When orthorhombic Nb$_{3}$B$_{4}$ [Immm] ((010) biaxial strain, ε$_{∥}$ = +2.4%, ε$_{⊥}$ = 0) is calculated with vdW-DF, the density of states N(E) averaged over approximately E$_{F}$ ± 0.2 eV is 0.312 states/eV per atom.
When D023 Pd$_{3}$In ((001) in-plane biaxial strain of -1%) is calculated with vdW-DF2 (remark: doubtful: the average over energy may be far from the value at the Fermi level itself, and can even change the other way), the density of states N(E) averaged over approximately E$_{F}$ ± 0.2 eV is 0.372 states/eV per atom.
We ran BEEF-vdW on tetragonal Cu$_{5}$Zn$_{4}$Al [P4/mmm] and found that its density of states N(E) averaged over approximately E$_{F}$ ± 0.2 eV is 0.226 states/eV per atom.
When Ni [Fm-3m] is calculated with DFT (PBEsol), the density of states N(E) averaged over approximately E$_{F}$ ± 0.2 eV is 1.675 states/eV per atom, the average Fermi velocity is 2.802 10⁵ m/s, the spin polarization ratio near the Fermi energy is -80.03 %, the Hill shear modulus is 107.5 GPa, the E$_{VRH}$ is 278.5 GPa and the elastic stiffness constant C$_{11}$ is 315.3 GPa. Measurements on it find a shear modulus of 80 GPa, a Young's modulus of 207 GPa (fcc, average) and a C11 of 246.5 GPa (fcc).
When Rh2CoPtAl4 [R-3m] (-2% biaxial strain in the (0001) plane) is calculated with r2SCAN meta-GGA, the density of states N(E) averaged over approximately E$_{F}$ ± 0.2 eV is 0.216 states/eV per atom, the spin polarization ratio near the Fermi energy is 37.62 % and the highest spin moment of any atom is 1.283 μ_B.
We ran DFT (PBEsol) on Y2RuPt3Si4 [P-4m2] and found that its density of states N(E) averaged over approximately E$_{F}$ ± 0.2 eV is 0.320 states/eV per atom, its Hill shear modulus is 75.43 GPa, its E$_{VRH}$ is 198.1 GPa, its elastic stiffness constant C$_{11}$ is 273.2 GPa, its elastic stiffness constant C$_{12}$ is 120.2 GPa and its elastic stiffness constant C$_{13}$ is 135.4 GPa.
When Hf2NbGe2 [P4/mbm] (on the lattice of Ti2NbGe2) is calculated with DFT (PBEsol), the density of states N(E) averaged over approximately E$_{F}$ ± 0.2 eV is 0.386 states/eV per atom.
When T′-La$_{2}$CuO$_{4}$ [I4/mmm] is calculated with DFT (PBEsol), the density of states N(E) averaged over approximately E$_{F}$ ± 0.2 eV is 0.136 states/eV per atom.
When CaTeSe2 [P4mm] is calculated with BEEF-vdW (remark: doubtful: the k-mesh, or the interpolation on it, may be too coarse), the density of states N(E) averaged over approximately E$_{F}$ ± 0.2 eV is 0.029 states/eV per atom.
We ran DFT (PBEsol) on tetragonal Pd$_{6}$AuCu [P4/mmm] (under uniaxial strain of -1.2% in the [001] direction) (remark: doubtful) and found that its density of states N(E) averaged over approximately E$_{F}$ ± 0.2 eV is 1.030 states/eV per atom.
We ran BEEF-vdW on trigonal Ag$_{7}$Si$_{2}$ [P$\bar{3}$m1] and found that its density of states N(E) averaged over approximately E$_{F}$ ± 0.2 eV is 0.279 states/eV per atom.
We ran WC on rhombohedral Sc$_{2}$InS [R$\bar{3}$m] and found that its density of states N(E) averaged over approximately E$_{F}$ ± 0.2 eV is 0.521 states/eV per atom and its average Fermi velocity is 3.840 10⁵ m/s.
We ran WC on monoclinic Al$_{4}$N$_{2}$PAs [Cm] (lattice fixed to that of Ga$_{4}$N$_{2}$PAs) and found that its density of states N(E) averaged over approximately E$_{F}$ ± 0.2 eV is 0.087 states/eV per atom.
We ran r2SCAN meta-GGA on rhombohedral Lu$_{2}$SnSe [R$\bar{3}$m] and found that its density of states N(E) averaged over approximately E$_{F}$ ± 0.2 eV is 0.252 states/eV per atom, its average Fermi velocity is 5.501 10⁵ m/s, its Hill shear modulus is 36.22 GPa, its E$_{VRH}$ is 91.10 GPa, its elastic stiffness constant C$_{11}$ is 96.36 GPa and its elastic stiffness constant C$_{12}$ is 39.36 GPa.
When Pd₂AuTe₆ [P-31m, #162] ((0001) biaxial strain, ε = +2.4%) is calculated with HSE06 hybrid DFT, the density of states N(E) averaged over approximately E$_{F}$ ± 0.2 eV is 0.461 states/eV per atom.
We ran r2SCAN meta-GGA on CoIr3Ge2 [P-6m2] (at 2 GPa) and found that its density of states N(E) averaged over approximately E$_{F}$ ± 0.2 eV is 0.578 states/eV per atom.
We ran HSE06 hybrid DFT on orthorhombic RhAlCu$_{2}$ [Pmm2] ((001) biaxial strain, ε$_{∥}$ = -3%, ε$_{⊥}$ = 0) and found that its density of states N(E) averaged over approximately E$_{F}$ ± 0.2 eV is 0.272 states/eV per atom, its elastic strain energy is 29.41 meV per atom and its average in-plane stress (tensile positive) is -12.94 GPa.
We ran MGGAC on tetragonal Fe$_{4}$IrAl$_{5}$ [P4/mmm] ((001) in-plane biaxial strain of +0.8%) and found that its density of states N(E) averaged over approximately E$_{F}$ ± 0.2 eV is 0.702 states/eV per atom, its spin polarization ratio near the Fermi energy is -58.52 % and its highest spin moment of any atom is 2.302 μ_B.
We ran PBEsol+D3 on ζ′-Au$_{5}$Sn (shear strain of +4.5% between the [0001] and [1$\bar{1}$00] directions) and found that its density of states N(E) averaged over approximately E$_{F}$ ± 0.2 eV is 0.283 states/eV per atom.
When delta′-NbN [P6$_{3}$/mmc] (under uniaxial strain of +1.5% in the [11$\bar{2}$0] direction) is calculated with HISS+SOC, the density of states N(E) averaged over approximately E$_{F}$ ± 0.2 eV is 0.124 states/eV per atom.
When tetragonal Zr$_{3}$NbFe$_{2}$ [P4/mmm] is calculated with r2SCAN+rVV10, the density of states N(E) averaged over approximately E$_{F}$ ± 0.2 eV is 0.635 states/eV per atom.
When monoclinic Ti$_{3}$V$_{2}$N$_{4}$ [C2/m] (at a pressure of 4 GPa) is calculated with r2SCAN meta-GGA, the density of states N(E) averaged over approximately E$_{F}$ ± 0.2 eV is 0.267 states/eV per atom.
We ran r2SCAN meta-GGA on orthorhombic TaGeW$_{2}$Si$_{2}$ [Amm2] and found that its density of states N(E) averaged over approximately E$_{F}$ ± 0.2 eV is 0.543 states/eV per atom.
We ran HSE06 hybrid DFT on Ti4C3O [Cmmm] and found that its density of states N(E) averaged over approximately E$_{F}$ ± 0.2 eV is 0.235 states/eV per atom.
When 1T-PtSe$_{2}$ [P$\bar{3}$m1] is calculated with M06-SX, the density of states N(E) averaged over approximately E$_{F}$ ± 0.2 eV is 0.034 states/eV per atom.
We ran DFT-LDA on tetragonal RhCuIn$_{3}$ [I4mm] and found that its density of states N(E) averaged over approximately E$_{F}$ ± 0.2 eV is 0.429 states/eV per atom.
When hexagonal Sc$_{3}$CoGa$_{3}$Ge$_{2}$ [P$\bar{6}$2m] is calculated with HSE06 hybrid DFT, the density of states N(E) averaged over approximately E$_{F}$ ± 0.2 eV is 0.207 states/eV per atom.
We ran AM05 on tetragonal CoPt$_{7}$ [I4/mmm] ((001) in-plane biaxial strain of +1.6%) and found that its density of states N(E) averaged over approximately E$_{F}$ ± 0.2 eV is 1.431 states/eV per atom, its spin polarization ratio near the Fermi energy is -24.79 % and its highest spin moment of any atom is 1.994 μ_B.
When La6InGa [P-6m2] is calculated with BLYP, the density of states N(E) averaged over approximately E$_{F}$ ± 0.2 eV is 1.269 states/eV per atom.
We ran HSE06 hybrid DFT on tetragonal LaAlO [P4/nmm] ((001) in-plane biaxial strain of +2%) and found that its density of states N(E) averaged over approximately E$_{F}$ ± 0.2 eV is 0.393 states/eV per atom.
We ran DFT (PBEsol) on Ru3ZnSi2 [P4/mmm] (at 12 GPa) and found that its density of states N(E) averaged over approximately E$_{F}$ ± 0.2 eV is 0.602 states/eV per atom.
We ran r2SCAN meta-GGA on tetragonal In$_{4}$Bi$_{3}$Sb [I4mm] (remark: doubtful: it relaxed to a cell whose proportions differ from the given one's by over 8%) and found that its density of states N(E) averaged over approximately E$_{F}$ ± 0.2 eV is 0.263 states/eV per atom.